Calculated properties

According to HSE06, In2GaAsBi2 [Cm] (remark: doubtful: it includes the strain energy of another functional's geometry) has a ΔEf of 0.04 eV atom⁻¹.